{"compound": "amorphous Si60Al32Zr8 oxynitride with 51% N", "method": "r2SCAN with HSE06's shift", "remark": "a learned potential made the glass", "computed optical band gap (Tauc) [eV]": 3.985, "n (λ = 633 nm)": 1.894}